Calculated properties

CaCuGaPd (R3m, #160), (112̄0) surface, 8.6 Å slab by GGA-PBEsol (remark: doubtful) => mean density of states in a window of roughly ±0.2 eV centred on EF 0.480 states/eV per atom
eulytite (Bi₄O₁₂Si₃), Pd_Si defect, 1 of 6 replaced by mTASK => cell spin magnetic moment 1.996 Bohr magnetons, highest spin magnetic moment among all atomic sites 0.821 Bohr magnetons
BaHfSe₃ (Cmcm, #63), (001) surface, 7.8 Å slab by HSE => surface formation energy 0.41 J/m2
Ag₃Ni₅ (Cmmm, #65) by HISS => net spin moment 0.61 μB/atom
SrCa2MgAu4 (R-3m) by GGA-PBEsol => cell volume per atom 22.7 Å³ per atom
ordered TiSi₀.₅Ge₁.₅ (C222, #21) by r²SCAN => length of lattice vector a 4.973 Å, unit cell dimension b 8.515 Å, lattice constant c 8.701 Å
GaNi₂S₃ (Cc, #9) by r2SCAN+rVV10 => ΔHf -0.60 eV atom⁻¹
Cu2CoRhAl7 (C2) by GGA-PBEsol => ΔHf -0.40 eV atom⁻¹
rhombohedral BiFeO₃, Se_Fe defect, 1 of 8 replaced by r²SCAN (remark: doubtful: the moment doesn't fit the electron count, so bands are partly filled on this k-mesh) => cell spin magnetic moment 5.362 Bohr magnetons, highest spin magnetic moment among all atomic sites 3.840 Bohr magnetons
AuMg₂Pt₅ (Pbam, #55) by optB88-vdW => mean density of states in a window of roughly ±0.4 eV centred on EF 0.745 states/eV per atom
F₆MoV (R3̄, #148), (101̄0) surface, 4.5 Å slab by r2SCAN+rVV10 => net spin moment 0.62 μB/atom
ordered Mg₀.₇₅Zn₀.₂₅O (P4/nmm, #129), (100) surface, 6.0 Å slab by HSE => surface formation energy 2.08 J/m2
Ti2TaNbC4 (Pmmm), neutral Ta-on-Ti antisite, 32-atom cell, from the pure elements by GGA-PBEsol => defect formation enthalpy ΔHf 0.48 eV
MnNi5 (Cmmm) by HSE (remark: doubtful: it includes the strain energy of another functional's geometry) => ΔHf -0.18 eV atom⁻¹
Nb₂Ta₂W₅ (Immm, #71) by HSE => computed bandgap 0.00 eV
CsCl-type MnPd, Pt_Pd defect, 1 of 16 replaced by HSE03 => mean density of states in a window of roughly ±0.4 eV centred on EF 0.373 states/eV per atom, cell spin magnetic moment 0.000 Bohr magnetons, highest spin magnetic moment among all atomic sites 4.402 Bohr magnetons
B2 CuPd, Ga_Cu defect, doped with 12.5% gallium by HSE => mean density of states in a window of roughly ±0.4 eV centred on EF 0.188 states/eV per atom
HfNb₂Se₆ (C2/m, #12), 2D form, 1L by r2SCAN+D3(BJ) => work function Φ 5.29 eV
HfZn₃Zr₂ (P4/mmm, #123), (110) surface, 9.3 Å slab by r²SCAN => mean density of states in a window of roughly ±0.2 eV centred on EF 0.773 states/eV per atom
Cd₁₁Eu (I4₁/amd, #141) by GGA-PBEsol (remark: doubtful) => mean density of states in a window of roughly ±0.4 eV centred on EF 0.618 states/eV per atom
2H-NbSe₂ (P6₃/mmc, #194), Fe_Nb defect, 1 of 8 replaced by r2SCAN+rVV10 (remark: doubtful: the cells may be in different spin or electronic states, so their differences needn't come from the stated change) => length of lattice vector a 3.447 Å, lattice volume change on a per-atom basis -1.375 %
Ni₂Si₂TaTi (Amm2, #38), (010) surface, 3.9 Å slab by r²SCAN => surface formation energy 2.27 J/m2
Ag₂CaS₂ (P3̄m1, #164) by TM => electron effective mass 0.17 m0
Y4SnPTe2 (P2/m), neutral Te vacancy (site 1 of 2), 32-atom cell by r²SCAN => mean outward relaxation of the nearest neighbours around the defect 0.030 Å, largest host-atom relaxation distance 0.057 Å